[HSE06] W₆PCl₁₇ (Imm2), neutral chlorine vacancy (VCl) (site 6 of 8), 24-site supercell (remark: doubtful: the cells may be in different spin or electronic states, so their differences needn't come from the stated change): computed maximum gap around the Fermi energy = 0.884 eV, computed occupied-unoccupied gap = 0.884 eV
[HSE06] Co₃CuAl₃ (Cm): net spin moment = 0.7 μB/atom
[HSE06] Ir6Al2B (Fm-3m), (111) surface, 9.1 Å film (remark: doubtful: it includes the strain energy of another functional's geometry): surface energy γ = 2.6 J/m²
[vdW-DF-C09] Sr₂InAuN₂ (P4mm): density of electronic states g(E) within roughly 0.4 eV on either side of the Fermi level = 0.693 states/eV per atom
[HISS] Rb2PdH4 (P42/mnm), (100) surface, 11.6 Å film: computed energy band gap = 4.6 eV
[HSE06+D3] HfZrTiPtS₈ (P2/m): median photon energy of the optical transitions = 4.473 eV
[PET-MAD-S 1.6 (machine-learned potential)] Y₉Al₃N₂ (P3̄m1), neutral aluminum-on-nitrogen antisite (AlN), relative to the pure elements, supercell of 28 atoms: formation enthalpy = 7.7 eV
[PBEsol] NaCu3V4O12 (Im-3): density of electronic states g(E) within roughly 0.4 eV on either side of the Fermi level = 0.360 states/eV per atom
[r²SCAN] SrZn (001) surface (Pnma), thickness t = 9.3 Å: average distance from each atom to its closest neighbor = 2.862 Å, slab thickness between the outermost nuclei = 8.001 Å, minimum nearest-neighbour distance = 2.503 Å
[LDA] InGaAl₂P₄ (R3m), neutral phosphorus vacancy (VP) (next to 1 Al and 3 In), 32-site supercell (remark: doubtful): total spin magnetic moment of the cell = 0.000 Bohr magnetons, maximum spin magnetic moment on a single atom = 0.000 Bohr magnetons
[WC] NbRh (P4/mmm), lead at the niobium position (PbNb), 1 of 16 replaced: density of electronic states g(E) within roughly 0.4 eV on either side of the Fermi level = 0.822 states/eV per atom
[PBEsol] Nb₃V₂CN₄ (P3m1): density of electronic states g(E) within roughly 0.4 eV on either side of the Fermi level = 0.393 states/eV per atom
[PBEsol+DMFT] Sr₂MoAlO₆ (Fm3̄m): maximum long-time d-shell magnetic moment in the paramagnetic phase = 0.644 Bohr magnetons, max. instantaneous d moment = 1.666 Bohr magnetons
[LDA] Hf₃Au₅ (110) surface (P4/mmm), thickness t = 4.9 Å (remark: doubtful: it includes the strain energy of another functional's geometry): surface energy γ = 1.9 J/m²
[BEEF-vdW] Ag₂In₄AsPTe₄ (C222): B0 = 38 GPa
[TASK] TaSi₂C₃ (110) surface (Cmc2₁), thickness t = 14.8 Å: density of electronic states g(E) within roughly 0.2 eV on either side of the Fermi level = 0.263 states/eV per atom
[r²SCAN] RhPt4 (I4/m), (110) surface, 4.4 Å film: surface energy γ = 2.3 J/m²
[r²SCANh] LiNbO₃ (lithium niobate) (Pm): computed maximum gap around the Fermi energy = 3.202 eV, computed occupied-unoccupied gap = 3.202 eV; vs measured: LiNbO3 (R3c): band gap = 4.0 eV (approximate)
[PBEsol+DMFT] Ba3NiSb2O9 (P-3m1), Sn substituting for Sb, 1 in 4: maximum long-time d-shell magnetic moment in the paramagnetic phase = 1.850 Bohr magnetons, max. instantaneous d moment = 1.891 Bohr magnetons
[HSE06] MgSnZn₂O₄ (010) surface (Cm), thickness t = 5.0 Å: computed lowest direct band-gap energy E_dir = 3.037 eV
[r²SCAN] Cu₄MnSe₄ (001) surface (I4̄2m), thickness t = 16.7 Å: density of electronic states g(E) within roughly 0.2 eV on either side of the Fermi level = 0.477 states/eV per atom, spin polarisation of the electronic states near the Fermi level = 59.82 %, maximum spin magnetic moment on a single atom = 3.857 Bohr magnetons
[LDA] α-cristobalite silica (001) surface (P4₁2₁2), thickness t = 5.3 Å (remark: doubtful: it includes the strain energy of another functional's geometry): surface energy γ = 2.2 J/m²; vs measured: SiO2 (amorphous, fused silica): mean surface energy = 0.3 J/m² (approximate, solid-vapour)
[HSE06] C14 ZrV₂ (101̄0) surface, thickness t = 13.4 Å: computed energy band gap = 0.0 eV; vs measured: bulk ZrV2 (Fd-3m): band gap = 0 eV (a metal, no gap)
[PBEsol] FeB (iron monoboride) (Cmcm), zinc at the iron position (ZnFe), 1 of 12 replaced: unit-cell parameter a = 2.842 Å, cell parameter along the b axis = 7.354 Å, length of lattice vector c = 2.984 Å, mean dopant-site bond length (CN = 7) = 2.221 Å, ΔV/V (per-atom volumes) = 0.915 %